1. 2×1 reconstructed Si0.5Ge0.5(100) surface, each dimer atom bearing one H, with O added at a density of 6.5 per square nanometre, recoil ejection of O from the surface, T = 0 K, cell area A = 1.22 nm², outward recoil ⊥ surface, O bound to 2 substrate Si atoms, height −1.21 Å relative to the topmost atom: r²SCAN mean O–Si anchoring bond length, pre-kick 1.62 Å, net Bader charge of the kicked oxygen atom prior to recoil -1.62 e